| Compound | Symmetry | Case | Method | Remark | Result |
|---|---|---|---|---|---|
| methylated amorphous SiO₂ with 2.8 Si-CH₃/nm² and 1.4 OH/nm² (model of SiOCH) | - | reaction O-[C4H12NSi]* + Ru(EtCp)(NC4H4) → O-Ru(NC4H4)* + [C4H12NSi]EtCp (Ru(EtCp)(NC4H4) = (ethylcyclopentadienyl)(pyrrolyl)ruthenium) at a full inhibitor layer of bis(dimethylamino)dimethylsilane (bound by SiMe2(NMe2)2 + H* → SiC4H12N* + C2H7N; 0.7 per nm²), surface cell area 1.45 nm², p = 10 Pa | transition-state theory on r2SCAN+rVV10 | not checked against measurements; a higher saddle may lie on the way; no saddle was found; one patch of a glass that a learned potential made; the products lie above the transition state; the slab may have a lower form; with estimated vibrations | lg(r_net / s⁻¹) per site, competing pathways excluded, T = 150 °C -40.4; lg(r_net / s⁻¹) per site, competing pathways excluded, T = 250 °C -31.8; lg(r_net / s⁻¹) per site, competing pathways excluded, T = 350 °C -25.9 |
| monoclinic hafnium dioxide | P2₁/c | Cu interstitial, charge 0, spin 1/2, about C1 symmetry, nucleus: Hf with 7 O at 2.08 to 2.30 Å and 1 Cu at 2.57 Å, 2.57 Å from the atom with the most spin | DD-PBE0 on HSE06 geometries | hardly checked against measurements for such a metal; this charge is never the stable one; the orbital term is left out, and may be large; the isotropic part lacks core polarization | isotropic hyperfine coupling constant of ¹⁷⁷Hf 25.5 MHz; dipolar ¹⁷⁷Hf hyperfine coupling constant T (A∥ = a_iso + 2T) 8.16 MHz |
| (0001) face of ruthenium with 25% of its hcp hollows filled by oxygen in a 2×2 superstructure | - | O atom (bonded to Mo) of intact adsorbed MoO2Cl2, coverage 0.99 × 10¹⁴ cm⁻² | r2SCAN ΔSCF on r2SCAN+rVV10 geometries | not checked against measurements; at best metastable, as a reacted form is lower | BE(O 1s) + Φ(adsorbate-free surface) − BE(O 1s, O bonded to Mo in MoO₂Cl₂ gas) -3.55 eV; O 1s XPS shift due to initial-state effects, relative to Mo-bound O in MoO₂Cl₂ vapor, after adding the work function of the surface without adsorbate -0.39 eV; final-state term of ΔBE(O 1s) vs. O bonded to Mo in gas-phase MoO₂Cl₂, after adding the work function Φ of the adsorbate-free surface -3.16 eV |
| Si₄O₅N₂ with an amorphous structure | - | one He atom, at the bottleneck of one simulation cell, within a ring of 7 Si, 1 N and 6 O, centered 1.94 Å from the nearest atom of the unperturbed glass, shortest contact He···O 2.20 Å | r2SCAN+rVV10 | not checked against measurements; a learned potential made the glass | overall permeation barrier along the optimal minimum-energy path (MEP) through the glass, referenced to the isolated gas species 0.61 eV; percolation barrier for diffusion through the glass, measured from the deepest site 0.64 eV; ZPE-corrected minus uncorrected permeation barrier 0.06 eV |
| hexagonal La2O3 | P-3m1 | Na on La's site | r²SCAN | this charge state isn't settled | shortest Na–O bond length, q = +1 2.23 angstrom; Na displacement from the ideal lattice site, charge state +1 0.45 angstrom |
| O₂ adsorption complex on an isolated two-dimensional MoS₂ single layer | - | adsorbed as the whole molecule, 0.72 per square nanometre | r2SCAN+rVV10 | - | deformation energy of the surface 0.00 eV; adsorbate deformation energy 0.00 eV; interaction energy between the deformed adsorbate and the deformed surface -0.11 eV; change in nonlocal dispersion energy on adsorption -0.08 eV; change in zero-point vibrational energy on adsorption 0.01 eV; maximum harmonic frequency of the adsorbate 1620 1/cm |
| P6₃mc phase of ZnO with 2.08% of its zinc atoms replaced by tantalum (8.8×10²⁰ cm⁻³) | - | neutral dopants in a periodic supercell, lattice constants fixed at the undoped r2SCAN values, 3m site symmetry, without SOC | TASK on r2SCAN geometries | not checked against measurements | EF − E_CBM of the pure host at equal electron concentration with a homogeneous compensating background charge 0.987 eV |
| amorphous In-Zn oxide (In:Zn = 2:1) | - | O atom (bonded to 1 In and 3 Zn; 2.82 Å from the defect) at an O vacancy holding one H (charge +1; as H on metal; the missing O was bonded to 2 In and 2 Zn; nearest metals In at 2.1 Å, Zn at 2.2 Å, Zn at 2.6 Å, In at 2.6 Å and Zn at 3.3 Å) | LAK on r2SCAN geometries | such values missed their lab check; a learned potential made the glass | oxygen-17 quadrupolar coupling C_Q -2.40 MHz |
| gas-phase reaction GaEtCl2 → GaHCl2 + C2H4 | - | - | transition-state theory on CCSD(T)//PBE0-D3(BJ) | not checked against measurements | log10[k∞(200 °C)/s⁻¹] -9.7; log10[k∞(300 °C)/s⁻¹] -5.7; log10[k∞(400 °C)/s⁻¹] -3.0 |
| the gas-phase reaction Al(CH3CH(CH3)O)(CH3)2 + cyclo[OSiH2OSiH2OSiH2OSiH2] → Al(OSiH2OSiH2OSiH2OSiH2CH3)(CH3CH(CH3)O)(CH3) | - | second reactant: a molecular model of a siloxane ring of four Si; surface modeled: silica | ωB97M-V//ωB97X-D3(BJ) | not checked against measurements | enthalpy of the singlet transition state relative to the separated reactants at 298 K 16.2 kJ/mol |
| Si substituting for Mo at the coincidence interface of tetragonal MoSi₂(110) with Ta-terminated WC-type TaN(0001) | - | antisite on an Mo site, 0.9 Å from the interface, 0.71 nm²/antisite, 4:9 matched surface cells, rotated 0.1°, TaN strained by 2.8%/2.5% | r²SCAN | not checked against measurements; an idealized interface, with no sites tried inside the TaN | segregation energy relative to a substitutional site in bulk MoSi₂ (negative = favorable segregation) -2.34 eV |
| GaN | P63mc | wurtzite structure, in tension along [10-10], other stresses relaxed | r²SCAN | - | lowest phonon frequency at 17.5% tensile strain (small-supercell wavevectors, translational modes excluded, negative if imaginary) 3.16 THz |
| the reaction AlHI* → AlI* + H* on Al-terminated Al3Ti(110) | - | - | RPBE//rev-vdW-DF2 | - | Ea from the adsorbed reactant 0.35 eV |
| the gas-phase ion-pair formation e⁻ + Si(NH2)(OMe)2 → Si(OMe)2⁺ + NH2⁻ + e⁻ | - | - | CCSD(T)//ωB97X-D3(BJ) | not checked against measurements | Eth (thermochemical, 0 K) 10.29 eV |
| metathesis reaction TaF₅ + SiH(CH₃)₃ → TaHF₄ + SiF(CH₃)₃ in the gas phase | - | - | r2SCAN-D4//ωB97X-D3(BJ) | not checked against measurements | ΔrH(298 K) 24.0 kJ/mol |
| H-passivated Si(110) surface with one H bonded to each top-layer Si | - | band of the umbrella of CH3 bonded to Si (3 modes per cell) at the reacting site after the step Si-H* + SiMe3(NMe2) → Si-SiMe3* + HNMe2, cell area 1.3 nm² | rev-vdW-DF2 | the product may have lower forms | intensity-weighted mean harmonic frequency 1229 1/cm |